DFT results

When MoNbAlC (P$\bar{6}$m2) is calculated with SevenNet-l3i5 (machine-learned potential), the arithmetic mean of the Voigt and Reuss shear moduli is 64.24 GPa, the E$_{Hill}$ is 169.6 GPa, the second-order elastic constant C$_{11}$ is 226.5 GPa, the second-order elastic constant C$_{12}$ is 106.5 GPa, the second-order elastic constant C$_{13}$ is 127.8 GPa and the second-order elastic constant C$_{33}$ is 243.9 GPa. We ran PBEsol on GaAlN$_{2}$ (P4/mmm) (uniaxial [110] strain of +1.5%) and found that its arithmetic mean of the Voigt and Reuss shear moduli is 179.0 GPa, its E$_{Hill}$ is 430.5 GPa, its energy relative to the unstrained structure is 1.630 meV/atom, its ν (Hill average) is 0.203 and its longitudinal wave speed c$_{L}$ in a polycrystal is 9.107 km/s.